Simulation summary

Within r²SCAN ΔSCF on r²SCAN+rVV10 geometries, a Ru atom (in C8H8O2Ru; bonded to 4 C, and to O and 3 Mo of the surface) of reacted tricarbonyl(1,3-cyclohexadiene)ruthenium (split into C8H8O2Ru (on Mo and O) and CO (on Mo)) on Mo(110) slab with a p(2×1) array of O adatoms in threefold-coordinated hollows (½ monolayer) (coverage 0.89 × 10¹⁴ cm⁻²) (remark: its lab check passed, but had no case like this; its calibration, in a metal, may not carry over; other products may be lower; less sure for a transition metal in a compound) is found to have a Ru 3d5/2 core-electron binding energy (CEBE) from EF on a scale anchored to one measured line of 280.26 eV. Substitutional cobalt in Nb (niobium metal) [Im-3m] was studied in PBEsol on r²SCAN geometries, where its local magnetic moment on Co equals 0.0 μ_B. Within rev-vdW-DF2, an ordered monolayer of the silanetriol C11H26O4Si (O-H* + R-Si(OH)3 → O-Si(OH)2R* + H2O, R = 11-hydroxyundecyl) on α-cristobalite SiO2(101) with 4.9 Q³ silanols per nm² (4.9 molecules per square nanometre, with 2 in the computational cell) (remark: the silanes aren't cross-linked) is found to have a no. of gauche bonds in tails of 0 per cell, an average number of bonds formed with the substrate of 1 per molecule and an average length of the bonds between the molecule's silicon and surface oxygen of 1.67 Å. Within HSE06-D3(BJ)//r²SCAN+rVV10, the reaction O-H* + Hf(MeCp)2Me(OMe) → O-Hf(MeCp)2(OMe)* + CH4 (Hf(MeCp)2Me(OMe) = methoxo(methyl)bis(methylcyclopentadienyl)hafnium) at a full inhibitor layer of aniline (bound by aniline + OH* → C6H6N* + H2O; 4.2 per nm²), less one molecule per cell, on a-HfO2 slab with 6.7 surface OH per nm² (1.19 nm² periodic slab model) (remark: not checked against measurements; a surface atom is drawn up, over an unknown barrier; an unconfirmed saddle; one patch of a glass that a learned potential made) is found to have a ΔE‡ relative to the separated reactants of 1.58 eV, an activation energy Ea referenced to the adsorbed state of 2.57 eV and a shift of the transition-state energy by the inhibitor, inhibited less uninhibited surface, each at its best site of 2.24 eV. An inhibitor layer of N,N-dimethylaniline (bound by PhNMe2 → C8H10N* + ½ H2) on W (110), bare (1.48 nm² periodic slab model) was studied in r²SCAN+rVV10 (remark: this method missed its lab check on layers' densities and losses), where its saturation density of molecules, until sites are exhausted or further molecules bind over 2.0 eV more weakly than the first equals 2.0 molecules per nm². Within detailed balance with unit sticking on rev-vdW-DF2, Al(CH3)F2 on Al/Ir-terminated IrAl(110) (remark: this method missed its lab check on binding energies) is found to have a log₁₀ of the desorption rate coefficient in s⁻¹ at 200 °C of -3.1, a log₁₀ of the desorption rate coefficient in s⁻¹ at 300 °C of 0.5 and a log₁₀ of the desorption rate coefficient in s⁻¹ at 400 °C of 3.0. the gas-phase dissociation W(tBu)Cl5⁺ (rearranged) → W(tBu)Cl4⁺ + Cl was studied in ωB97M-V//ωB97X-D3(BJ) (remark: not checked against measurements; a ground state's spin is unsure), where its D(0 K) equals 3.23 eV. A surface Ir atom (bonded to 9 Ir, and to S of the adsorbate; 1.1 Å below the adsorbate-free surface's top heavy atom) beside reacted SF4 (split into F2OS (with O from the slab, on Ir) and 2 × F (on Ir)) on Ir(111), with a quarter layer of O in fcc hollows (2×2) (coverage 0.98 per nm²) was studied in PBEsol ΔSCF on r²SCAN+rVV10 geometries (remark: its lab check passed, but had no case like this; other products may be lower), where its Ir 4f7/2 core-electron binding energy (CEBE) from EF on a scale anchored to one measured line equals 60.80 eV and its Ir 4f7/2 BE shift from the substrate signal equals -0.01 eV. Within B2GP-PLYP-D3(BJ)//ωB97X-D3(BJ), the gas-phase ion-pair formation e⁻ + Al(vinyl)2 → Al(vinyl)⁺ + C2H3⁻ + e⁻ (remark: not checked against measurements) is found to have a 0 K thermochemical limit for the reaction of 9.42 eV. Interstitial B in Al [Fm-3m] (most stable site, B next to 6 Al) was studied in r2SCAN (remark: rough, from a coarse k-mesh), where its relaxation volume ΔV_rel equals 7.6 Å^3. an interstitial O2 molecule in amorphous Ga-Zn oxide (Ga:Zn = 1:1) (at a site beside a void where it rests at charge 0 as a triplet O2 molecule, with O bonded to no metal, and O bonded to no metal) was studied in r2SCAN (remark: a learned potential made the glass; not checked against measurements, and a related check on crystals missed; one site in one model), where its (0/1−) level's depth below the conduction band minimum equals 0.39 eV. acid hydrolysis of the Ga–Sb bond in the GaSb cluster model Ga(OH)2(H2O)-SbH2 by aqueous H3O⁺ (3 extra explicit H2O, [etchant] = 1 M, hydrolysis pathway) was studied in LC-ωPBE-D3(BJ)/SMD//B3LYP-D4 (remark: this method missed its lab check; includes the metal's uptake of water; the metal may hold too few waters), where its G_rel of the reactant complex (RC) at 25 °C, with the infinitely separated reactants set to zero equals -9.4 kJ mol⁻¹, its Gibbs energy of the first transition state relative to the separated reactants (3 H transfers, 25 °C) equals 68.1 kJ/mol, its ΔG(intermediate) vs. separated reactants (bond intact, no new ligand on the metal except H2O, 25 °C) equals 20.4 kJ mol⁻¹, its Gibbs energy of the second transition state relative to the separated reactants (Ga-O forms and Ga-Sb breaks, 25 °C) equals 34.3 kJ/mol and its Gibbs free energy of the product complex relative to the separated reactants at 25 °C equals 9.6 kJ mol⁻¹. Within transition-state theory on HSE06-D3(BJ)//r²SCAN+rVV10, the reaction N-H* + Ru(tmm)(CO)3 → N-Ru(CO)3(tmm·H)* (Ru(tmm)(CO)3 = tricarbonyl(trimethylenemethane)ruthenium) at a full inhibitor layer of acetic acid (bound by AcOH + NH2* → C2H3O2* + NH3; 4.3 per nm²) on amorphous Si3N4 with 4.3 NH2 and 4.3 NH per 100 Å² of surface (surface cell area 1.16 nm², p = 10 Pa) (remark: not checked against measurements; its edge-sharing tetrahedra may be unusually reactive; one patch of a glass that a learned potential made; other bonds change too; the product can fall back, so it assumes a further step that takes 1 s; the slab has a lower form; with estimated vibrations) is found to have a log10 of the net rate per site in s⁻¹ at 150 °C, ignoring competing reactions of -26.8, a log10 of the net rate per site in s⁻¹ at 250 °C, ignoring competing reactions of -24.2 and a log10 of the net rate per site in s⁻¹ at 350 °C, ignoring competing reactions of -22.5. Within rev-vdW-DF2, an adlayer of CH3O on the Si termination of NbSi2(10-12) (periodic surface cell of 1.53 square nanometres) (remark: not checked against measurements; the surface itself rearranges) is found to have an adsorbate formation energy, averaged over all adsorbates at 7.8/nm², with respect to CH4(g), H2O(g) and H2(g) of -0.02 eV, an adsorbate formation energy, averaged over all adsorbates at 8.5/nm², with respect to CH4(g), H2O(g) and H2(g) of 0.05 eV, an adsorbate formation energy, averaged over all adsorbates at 9.1/nm², with respect to CH4(g), H2O(g) and H2(g) of 0.14 eV and an adsorbate formation energy, averaged over all adsorbates at 11.7/nm², with respect to CH4(g), H2O(g) and H2(g) of 0.48 eV. Within RPBE//rev-vdW-DF2, the reaction CH2C(CH)O* → CH2C(C)O* + H* on Rh(111) (remark: not checked against measurements) is found to have a ΔrE for separately adsorbed species of -0.04 eV. gaseous HfCp(NH2)3 (name: triamido(cyclopentadienyl)hafnium) was studied in B2GP-PLYP-D3(BJ)//ωB97X-D3(BJ) (remark: not checked against measurements; the ion is at best metastable), where its adiabatic EA equals -0.80 eV and its vertical electron detachment energy of the anion equals 0.31 eV. Within r²SCAN+rVV10 on rev-vdW-DF2 geometries, an ordered monolayer of the thiol C7H8S (R-SH → RS* + ½ H2, R = benzyl) on bare (0001)-oriented ruthenium surface (3.97 molecules per square nanometre, with 2 in the computational cell) (remark: this kind of calculation missed its lab check; such changes were mostly too negative) is found to have an overlayer-induced change in work function ΔW of -1.93 eV. WSe2 (4 layers, stacked AbA BcB AbA BaB) (stacking written from the bottom layer up, anion sites capitalized) was studied in rev-vdW-DF2 with spin-orbit coupling (remark: not checked against measurements), where its theoretical bandgap equals 0.95 eV. Within r2SCAN, an O atom (bonded to 4 In; 3.90 Å from the defect) at interstitial H (charge +1; as a hydroxyl; nearest metals In at 2.6 Å, In at 2.6 Å, In at 3.0 Å, In at 3.1 Å and In at 3.2 Å) in amorphous 10:1:1 indium-gallium-zinc oxide (remark: not checked against measurements; a learned potential made the glass; includes a lasting rearrangement of the glass; without the cell's charged background, about 0.2 eV higher per unit of positive charge; with the core hole its sign may differ) is found to have an initial-state O 1s core-level shift (CLS) from the mean O binding energy in the defect-free film of 0.37 eV and an O 1s binding energy shift in the initial-state approximation, relative to the same atom without the defect of 0.21 eV. Interstitial He at the prismatic stacking fault on (11-20) in AlN [P63mc] (with a shift of 1/2[1-101], charge 0) was studied in PBEsol on r²SCAN geometries (remark: not checked against measurements), where its minimum segregation energy over the fault sites (E_seg < 0 when bound) equals -0.999 eV. Within CCSD(T)//ωB97X-D3(BJ), the gas-phase electron-impact dissociative ionization CH2F + e⁻ → H⁺ + CHF + 2e⁻ (remark: not checked against measurements) is found to have a 0 K thermochemical limit for the reaction of 17.59 eV. Within r²SCAN-D4//ωB97X-D3(BJ), the gas-phase dissociative electron attachment e⁻ + SnMe2(OH) → SnMe2⁻ + OH (remark: not checked against measurements) is found to have a 0 K thermochemical limit for the reaction of 2.04 eV. the gas-phase dissociation 4-MeOC6H4NH2⁺ → C7H7O (SMILES COc1cc[c]cc1) + NH2⁺ (parent molecule: 4-methoxyaniline) was studied in ωB97M-V//ωB97X-D3(BJ) (remark: not checked against measurements), where its D(0 K) equals 8.64 eV. A Zn atom (bonded to 4 O; 2.42 Å from the defect) (the lower in coupling of 2 such) at an O vacancy holding two H (charge +2; as one H on metal and a hydroxyl; the missing O was bonded to 2 Ga and 1 Zn; nearest metals Ga at 1.8 Å, Zn at 1.9 Å, Ga at 2.4 Å, In at 2.8 Å and Zn at 3.6 Å) in InGaZnO4 (amorphous, quench rate = 270 K/ps) was studied in LAK on r²SCAN geometries (remark: such values missed their lab check; a learned potential made the glass; includes a lasting rearrangement of the glass), where its ⁶⁷Zn quadrupole coupling constant (C_Q) equals -14.4 MHz.